With r2SCAN, we obtain for Al1 Ir3 Mn3 Ta3 Tl2 (Imm2, #44) a highest phonon frequency at q = 0 for the cell used in the calculation of 332.6 cm-1 and a mixing enthalpy with respect to F-43m TaMnIrAl and F-43m TaMnIrTl of -0.831 meV per atom.
Calculations on Ag3 K4 Na1 O4 (I-42m, #121) with MACE-MPA-0 (machine-learned potential) yield a highest phonon frequency at q = 0 for the cell used in the calculation of 302.9 cm-1.
Calculations on Si2 Sn1 Sr2 (P2/m, #10) with PET-OMat-S (machine-learned potential) yield a highest phonon frequency at q = 0 for the cell used in the calculation of 388.6 cm-1.
With PBEsol, we obtain for Cd3 S1 Se2 (Cm, #8) a highest phonon frequency at q = 0 for the cell used in the calculation of 268.8 cm-1.
With HSE06, we obtain for In2AlGaP2Sb2 (Pm) a highest phonon frequency at q = 0 for the cell used in the calculation of 367.1 cm-1 and a mixing enthalpy with respect to Pm InGaPSb and Pm InAlPSb of 0.377 meV per atom.
Calculations on Ga1 In1 S1 Te3 Zn1 (P1, #1) with PBEsol yield a highest phonon frequency at q = 0 for the cell used in the calculation of 297.9 cm-1 and a mixing enthalpy with respect to I-4 ZnInGaTe4 and I-4 ZnInGaS4 of 22.49 meV per atom.
With PET-OMat-S (machine-learned potential), we obtain for C2 Ta1 Ti1 V1 (C2, #5) a highest phonon frequency at q = 0 for the cell used in the calculation of 773.5 cm-1 and a mixing enthalpy with respect to Immm TiTa2C2 and Immm TiV2C2 of 35.19 meV per atom.
Calculations on In1 Te1 (Immm, #71) with r2SCAN yield a highest phonon frequency at q = 0 for the cell used in the calculation of 157.8 cm-1.
With PET-OMAD-S (machine-learned potential), we obtain for Pt2 Ta1 V1 (P4/mmm, #123) a highest phonon frequency at q = 0 for the cell used in the calculation of 250.6 cm-1 and a mixing enthalpy with respect to P4/mmm VPt and P4/mmm TaPt of -11.47 meV per atom.
Calculations on SnPbGe3Si3 (Pm) with HSE06 yield a highest phonon frequency at q = 0 for the cell used in the calculation of 376.5 cm-1 and a mixing enthalpy with respect to Amm2 Sn2Ge3Si3 and Amm2 Pb2Ge3Si3 of 1.783 meV per atom.
Calculations on ZrHfSe4 (P2/m) with r2SCAN+rVV10 yield a highest phonon frequency at q = 0 for the cell used in the calculation of 244.5 cm-1.
With r2SCAN, we obtain for Ba1 Mg2 Se3 (Immm, #71) a highest phonon frequency at q = 0 for the cell used in the calculation of 289.6 cm-1.
Calculations on Cs2NaLiSe2 (P-4m2) with r2SCAN yield a highest phonon frequency at q = 0 for the cell used in the calculation of 278.4 cm-1 and a mixing enthalpy with respect to P4/nmm CsNaSe and P4/nmm CsLiSe of 19.94 meV per atom.
With vdW-DF3-opt2, we obtain for S1 Te2 (Fmmm, #69) a highest phonon frequency at q = 0 for the cell used in the calculation of 211.0 cm-1.
With MACE-MPA-0 (machine-learned potential), we obtain for Cr8 Ni1 Pd1 (Cmmm, #65) a highest phonon frequency at q = 0 for the cell used in the calculation of 282.7 cm-1.
With r2SCAN, we obtain for ordered Cs0.25Rb0.25Li0.5Br0.25Cl0.75 (Cm, #8) a highest phonon frequency at q = 0 for the cell used in the calculation of 360.8 cm-1 and a mixing enthalpy with respect to Amm2 CsRbLi2Br4 and Amm2 CsRbLi2Cl4 of 10.00 meV per atom.
Calculations on Be1 Cu2 Ge1 S2 Se2 (C2, #5) with PBEsol yield a highest phonon frequency at q = 0 for the cell used in the calculation of 543.5 cm-1 and a mixing enthalpy with respect to I-42m BeCu2GeS4 and I-42m BeCu2GeSe4 of 3.452 meV per atom.
Calculations on TiZrS3Se (Pm) with MACE-MPA-0+D3(BJ) (machine-learned potential) yield a highest phonon frequency at q = 0 for the cell used in the calculation of 335.3 cm-1.
With PBEsol, we obtain for Ag1 In1 Mn1 Te3 (P1, #1) (biaxially strained by -3% in the (100) plane) a highest phonon frequency at q = 0 for the cell used in the calculation of 218.1 cm-1, a maximum local spin moment of 4.089 μ_B, a strain-induced change in total energy of 8.578 meV per atom and a mean in-plane stress σ_∥ (positive = tensile) of -1.423 GPa.
With LDA, we obtain for ordered Pb2TeBr0.5Cl1.5 (Cm, #8) a highest phonon frequency at q = 0 for the cell used in the calculation of 174.0 cm-1.
With PET-OMAD-S (machine-learned potential), we obtain for Au2 Cu3 Sn1 (C2/m, #12) (remark: doubtful: the cells may differ in a second way, such as a distortion that only some of them made, so their differences needn't come from the stated change) a highest phonon frequency at q = 0 for the cell used in the calculation of 185.7 cm-1.
With r2SCAN+D3(BJ), we obtain for Bi1 Br2 Sb1 Te2 (Pm, #6) a highest phonon frequency at q = 0 for the cell used in the calculation of 176.9 cm-1 and a mixing enthalpy with respect to P21/m SbTeBr and P21/m BiTeBr of -0.645 meV per atom.
Calculations on ordered MgAu2Se2.5S1.5 (P1, #1) with r2SCAN yield a highest phonon frequency at q = 0 for the cell used in the calculation of 352.2 cm-1 and a mixing enthalpy with respect to I41/a MgAu2Se4 and I41/a MgAu2S4 of 2.016 meV per atom.
Calculations on SnGeTe2 (Pm) with PET-MAD-S 1.6 (machine-learned potential) yield a highest phonon frequency at q = 0 for the cell used in the calculation of 139.2 cm-1 and a mixing enthalpy with respect to R3m GeTe and R3m SnTe of 18.96 meV per atom.
Calculations on Cl1 La1 Pb1 S2 (P21/m, #11) with PBEsol yield a highest phonon frequency at q = 0 for the cell used in the calculation of 278.6 cm-1.
With MACE-MPA-0 (machine-learned potential), we obtain for Ba1 Rh1 Si3 (Fmm2, #42) a highest phonon frequency at q = 0 for the cell used in the calculation of 325.0 cm-1.
Calculations on Au1 Br2 I2 K5 (Cm, #8) with PBEsol yield a highest phonon frequency at q = 0 for the cell used in the calculation of 132.4 cm-1, a mixing enthalpy with respect to C2/m K5AuI4 and C2/m K5AuBr4 of 4.117 meV per atom and a hole eff. mass (directional harmonic avg.) of 4.159 mₑ.
With PET-OMat-S (machine-learned potential), we obtain for Fe1 Ir3 (P4/mmm, #123) (biaxially strained by +2.25% in the (001) plane) a highest phonon frequency at q = 0 for the cell used in the calculation of 212.2 cm-1, a strain-induced change in total energy of 16.52 meV per atom and a mean in-plane stress σ_∥ (positive = tensile) of 8.309 GPa.
With r2SCAN, we obtain for Br3 Cl1 Cs1 O1 V1 (P1, #1) a highest phonon frequency at q = 0 for the cell used in the calculation of 1067 cm-1 and a mixing enthalpy with respect to C2 CsVOCl4 and C2 CsVOBr4 of -0.449 meV per atom.
With PBEsol, we obtain for Ge1 H3 Na1 (P21/m, #11) (remark: doubtful: it relaxed to a cell whose proportions differ from the given one's by over 8%) a highest phonon frequency at q = 0 for the cell used in the calculation of 1720 cm-1.
With HSE06, we obtain for Li1 Na2 Rh3 Sn3 Zr3 (Imm2, #44) a highest phonon frequency at q = 0 for the cell used in the calculation of 397.1 cm-1 and a mixing enthalpy with respect to F-43m LiZrRhSn and F-43m NaZrRhSn of 4.506 meV per atom.
With AM05, we obtain for NaScCu2Cl6 (R-3) a highest phonon frequency at q = 0 for the cell used in the calculation of 309.0 cm-1.